When monoclinic AgKMgS₂ in P2/c, No. 13 is calculated with PBEsol, the elastic Debye temperature is 179.8 K.
We ran PBEsol on CoCu in Pm-3m and found that its magnetic moment is 0.72 μB/atom.
We ran MACE-MPA-0 (machine-learned potential) on tetragonal BCNbZr in P4/mmm, No. 123 and found that its volume is 13.0 Å³/atom.
We ran r2SCAN on hexagonal LuN₂V in P6₃/mmc, No. 194 (remark: without LO-TO splitting) and found that its highest zone-center phonon is 712 cm-1.
We ran r2SCAN on cubic C₆N₆Na₂OsZn in Fm3̄m, No. 225 and found that its electron effective mass is 0.72 m_e.
We ran HSE06 on monoclinic Ga₂HgS₂Se₂ in C2, No. 5 (under +1.5% shear between [100] and [010]) and found that its calculated smallest direct gap is 2.152 eV.
When rhombohedral ordered CdS₀.₅Se₀.₅ in R3m, No. 160 (+3% biaxial strain parallel to (0001)) is calculated with HSE06, the calculated smallest direct gap is 1.575 eV.
When HfNb2CN2 in I4mm is calculated with PBEsol, the formation energy is -1.25 eV/atom.
When MgZnSeTe in R3m (-1.6% biaxial strain in the (0001) plane) is calculated with HSE06, the calculated smallest direct gap is 2.465 eV.
We ran PBEsol+SOC on rhombohedral ordered In₀.₅Al₀.₅Sb₀.₇₅As₀.₂₅ in R3m, No. 160 and found that its formation energy is -0.13 eV/atom.
We ran r2SCAN on YPtP in P-6m2 and found that its density of states within about 0.2 eV of the Fermi level is 0.361 states/eV per atom, its mean Fermi velocity is 5.563 10⁵ m/s, its Drude plasma energy (mean over directions) is 4.208 eV, its Drude plasma energy (in the basal plane) is 4.240 eV, its Drude plasma energy (along c) is 4.144 eV and its resistivity times mean free path, ρλ (mean over directions) is 17.94 10⁻¹⁶ Ω m².
When CsAgH3 in I4/mmm is calculated with PBEsol, the volume is 17.2 Å³/atom.